DFT results

Task: estimate the DFT-r2SCAN result for Bi2RhS4 (space group C2/m).
Answer: occupation n_6s per Bi atom 1.9, occupied Bi 6s band centre relative to EF -11.34 eV, occupation n_6p per Bi atom 2.3, occupation n_4d per Rh atom 8.0, occupied Rh 4d band centre relative to EF -2.81 eV and occupation n_3p per S atom 4.6

Task: estimate the r²SCAN+rVV10 result for Fr₃P₂ (space group C2/c, #15).
Answer: mean atomic volume 39.7 Å³ per atom

Task: estimate the r²SCAN+U result for Ce2SCl4 (space group C2/c).
Answer: Ce–Cl nearest-neighbor distance 2.84 Å and Ce–S nearest-neighbor distance 2.84 Å

Q: What does DFT-r2SCAN give for LuBiRu₂O₇ (space group Imma, #74)?
A: The formation energy from the elements is -1.82 eV per atom.

Q: What does DFT-r2SCAN give for SrCu₂(BO₃)₂ (space group I4/mcm, #140)?
A: The occupation n_3d per Cu atom is 9.2, the occupied Cu 3d band center relative to the valence band maximum is -2.26 eV, the occupation n_2p per B atom is 1.0, the occupied B 2p band center relative to the valence band maximum is -5.39 eV, the occupation n_2p per O atom is 5.0 and the occupied O 2p band center relative to the valence band maximum is -3.95 eV.

Task: estimate the r²SCAN+rVV10 result for CuC6O4N8H4 (space group P-1).
Answer: convex hull distance ΔE_hull 574 meV atom⁻¹, atomization energy per atom 4.69 eV per atom and mass per unit volume 2.14 g/cm^3

Q: What does r²SCAN+U give for BaV3O8 (space group P21/m)?
A: The band gap pressure coefficient is -15.7 meV/GPa, the calculated slope of Eg versus the natural logarithm of volume is 1.07 eV, the calculated direct-gap volume deformation potential aV is 1.57 eV, the slope of ln(magnetic moment) vs. ln(volume) is 0.21 and the bulk modulus is 68.0 GPa.

Q: What does r²SCAN+rVV10 give for SnTaS₄ (space group C2/m, #12)?
A: The mean atomic volume is 22.0 Å³ per atom.

Task: estimate the r²SCAN+rVV10 result for Na₂LiGdI₆ (space group C2, #5).
Answer: average Na Bader charge 0.86 e, average Li Bader charge 0.91 e, average Gd Bader charge 1.89 e and average I Bader charge -0.76 e

Q: What does DFT-r2SCAN give for Zr₃SnO₈ (space group P-43m, #215)?
A: The occupation n_4d per Zr atom is 1.7, the occupied Zr 4d band center relative to the valence band maximum is -2.99 eV, the occupation n_5s per Sn atom is 0.6, the occupied Sn 5s band center relative to the valence band maximum is -5.93 eV, the occupation n_5p per Sn atom is 0.9 and the occupied Sn 5p band center relative to the valence band maximum is -3.71 eV.

Task: estimate the DFT-r2SCAN result for MnPt₂Au (space group P4/mmm, #123).
Answer: G 68.7 GPa, Young's modulus 184 GPa, Poisson coefficient 0.34, mass per unit volume 17.1 g/cm^3, bulk modulus 196 GPa and universal elastic anisotropy (AU) 0.54

Task: estimate the DFT-r2SCAN result for Ba₂Sr₃Ca₇ (space group P2/m, #10).
Answer: formation energy from the elements 0.08 eV per atom